Calculated properties

## a shorted capacitor of wurtzite AlN (0001) between N-ended NbN(111) electrodes, 8 cation planes thick, rock-salt NbN strained to fit the film, abrupt single-domain model
self-consistent HSE06 on r2SCAN+rVV10 geometries results
remark: not checked against measurements; an electrode reconstructed; a hybrid is unreliable in the metal
out-of-plane electric field E$_{film}$ (negative if opposed to the polarization P): -6.6 MV/cm

## tetragonal ZrO$_{2}$:Si (P42/nmc, Si at 6.25% of cations), fully relaxed Zr$_{30}$Si$_{2}$O$_{64}$ supercell, one special quasi-random structure
PBEsol results
remark: not checked against measurements
ε$_{∞}$ (mean): 5.44

## SiO/Mo(110) adsorption system
detailed balance with unit sticking on r2SCAN+rVV10//rev-vdW-DF2 results
remark: the same calculation in rev-vdW-DF2 missed its lab check on binding energies
log10 k$_{des}$(200 °C) in s⁻¹: -23.3
log10 k$_{des}$(300 °C) in s⁻¹: -16.4
log10 k$_{des}$(400 °C) in s⁻¹: -11.6

## I atom transfer from adsorbed CH$_{3}$I to the Si-terminated (112) surface of tetragonal WSi$_{2}$, leaving CH$_{3}$*
harmonic transition-state theory on optB88-vdW//rev-vdW-DF2 results
remark: the same calculation in rev-vdW-DF2 missed its lab check on barriers
lg(k$_{fwd}$/s⁻¹) at 200 °C: 8.2
lg(k$_{fwd}$/s⁻¹) at 300 °C: 8.9
lg(k$_{fwd}$/s⁻¹) at 400 °C: 9.3
log10 of the site-normalized backward rate constant in s⁻¹ at unit coverages, 300 °C: -9.8
reactive sticking coefficient at 300 °C (log10): -1.5

## magnesium oxide, Ni$_{Mg}$ defect, N$_{defect}$ = 1e20 cm^-3, charge state +2, free-carrier scattering omitted
PBEsol (partly with r2SCAN force constants) + T-matrix and Boltzmann transport results
remark: the same calculation in r2SCAN missed its lab check on dopants that give free carriers; the defect's scattering is probably a little low
lattice thermal conductivity at room temperature with defect scattering from force-constant changes only: 45.6 W m-1 K-1

## TiN (100), bare, reaction [C2H3O2]* + Zr(NMe2)4 → NMe2* + [C2H3O2]Zr(NMe2)3* (Zr(NMe2)4 = tetrakis(dimethylamido)zirconium) at a full inhibitor layer of acetic acid (bound by AcOH → C2H3O2* + ½ H2; 5.6 per nm²), slab cell with a surface area of 1.78 nm²
r2SCAN+rVV10 results
remark: not checked against measurements; a higher saddle may lie on the way; an unconfirmed saddle
saddle-point energy relative to the isolated reactants: 1.41 eV

## sinoite (disilicon dinitride oxide), Ge$_{Si}$ defect
r2SCAN with HSE06 band edges results
most positive stable charge: 0.00 e
lowest stable charge state q: -2 e

## gaseous RhCl(OH)⁻, triplet, anion of: chloro(hydroxo)rhodium
ωB97X-D3(BJ) results
charge on the Rh atom from Hirshfeld population analysis (HPA): -0.06 e
charge on the Cl atom from Hirshfeld population analysis (HPA): -0.51 e
Hirshfeld charge on the OH ligand: -0.43 e
Hirshfeld spin population on the Rh atom: 1.78
Hirshfeld spin population on the Cl atom: 0.09
spin population (Hirshfeld) of the hydroxido ligand: 0.13

## Si(001)–SiO$_{2}$ interface model 2, O vacancy (charge 0; 5.2 Å into the amorphous SiO2 from the interface; nearest its centre are Si at 1.2 Å, Si at 1.4 Å and O at 2.2 Å) in a stack
PBEsol on HSE06 geometries results
remark: atoms' shifts narrowly missed their lab check; one small model of the interface
defect-induced O 1s BE shift in the initial-state approximation (one atom, 3.3 Å from the defect center): 0.10 eV
defect-induced Si 2p BE shift in the initial-state approximation (one atom, 3.4 Å from the defect center): -0.02 eV
defect-induced O 1s BE shift in the initial-state approximation (one atom, 3.6 Å from the defect center): 0.01 eV
defect-induced Si 2p core-level binding energy shift (initial-state approximation, single atom at 3.7 Å from the defect centre, lower-valued of 2 groups there): 0.04 eV
defect-induced initial-state Si 2p binding-energy shift for one atom 3.7 Å from the defect center (higher-valued of 2 site types at that distance): 0.12 eV
defect-induced O 1s BE shift in the initial-state approximation (one atom, 3.8 Å from the defect center): -0.01 eV

## amorphous In-Ga oxide (In:Ga = 1:1), O atom (bonded to 2 In and 1 Ga; 3.63 Å from the defect) at an O vacancy holding one H (charge +1; as H on metal; the missing O was bonded to 2 In and 1 Ga; nearest metals Ga at 1.7 Å, In at 2.1 Å, In at 2.8 Å, Ga at 3.1 Å and Ga at 3.2 Å)
HSE06 on r2SCAN geometries results
remark: such values missed their lab check; a learned potential made the glass
electric quadrupole coupling constant C_Q of the O-17 nucleus: 6.13 MHz

## B-substituted wurtzite AlN (8.33% cation-site substitution), (0001) film with ε$_{xx}$ = ε$_{yy}$ = +3% in the film plane, one Al$_{44}$B$_{4}$N$_{48}$ SQS supercell, all dipoles reversed together via the layered hexagonal structure
HSE06 on r2SCAN+rVV10 geometries results
remark: not checked against measurements
activation barrier for ferroelectric switching: 232.4 meV per formula unit

## oxygen interstitial (O_i) in amorphous Ga$_{2}$O$_{3}$, site that forms a peroxide in charge state 0, with O–Ga bond lengths of 1.89 and 2.02 Å for one O and 1.88 and 2.05 Å for the other, E$_{F}$ at the CBM, referenced to ½O$_{2}$
HSE06 results
remark: a learned potential made the glass; not checked against measurements, and a related check on crystals missed; a single hole may be bound too weakly; one site in one model
ΔE$_{f}$ (charge -1): 0.38 eV